First-principles data

compound  symmetry  theory  WF [eV]
Bi3La5 (10-10) surface  P6_3/mcm  r2SCAN+rVV10  3.45
Ru2TbP (011) surface  Pnma  DFT (r2SCAN)  2.87